Li4Sr4Bi3Sb (I4mm) (+1.5% uniaxial strain along [100], other dimensions held) was studied in HSE06, where its mean nearest-neighbour (NN) spacing equals 3.081 Å, its shortest center-to-vertex distance in the Sb coordination polyhedron equals 2.905 Å and its maximum first-shell bond length around antimony equals 2.905 Å.

Within r²SCAN, In5AlP4Bi2 (P3m1) (on the lattice of In5AlP4Sb2) is found to have a mean nearest-neighbour (NN) spacing of 2.566 Å and a ⟨d⟩ from the Bi site to its 4 NNs of 2.796 Å.

Within r²SCAN, Ag8SbP2 (C2/m) (on the lattice of Pd8SbP2) is found to have a mean nearest-neighbour (NN) spacing of 2.433 Å and a ⟨d⟩ from the Ag site to its 2 NNs of 2.458 Å.

Within HSE06, RbTaO3 (Pm-3m) (on the lattice of KTaO3) is found to have a mean nearest-neighbour (NN) spacing of 2.158 Å and a ⟨d⟩ from the Rb site to its 12 NNs of 2.819 Å.

Within PBEsol, PdSnBiSb (Pm) (on the lattice of NiSnBiSb) is found to have a mean nearest-neighbour (NN) spacing of 2.769 Å and a ⟨d⟩ from the Pd site to its 4 NNs of 2.760 Å.

Within PBEsol, NbCr3C4 (Pm-3m) (-3% biaxial strain in the (001) plane, other dimensions held) is found to have a mean nearest-neighbour (NN) spacing of 2.029 Å, a shortest center-to-vertex distance in the Cr coordination polyhedron of 2.029 Å and a maximum first-shell bond length around chromium of 2.091 Å.

Within r²SCAN, Sr2GaP2O8F2 (P21/c) (+1.5% biaxial strain in the (001) plane, other dimensions held) is found to have a mean nearest-neighbour (NN) spacing of 1.738 Å, a shortest center-to-vertex distance in the Ga coordination polyhedron of 1.876 Å and a maximum first-shell bond length around gallium of 1.985 Å.

MgZn2Cl6 (C2/m) (on the lattice of MgMn2Cl6) was studied in r²SCAN+rVV10, where its mean nearest-neighbour (NN) spacing equals 2.482 Å and its ⟨d⟩ from the Zn site to its 6 NNs equals 2.484 Å.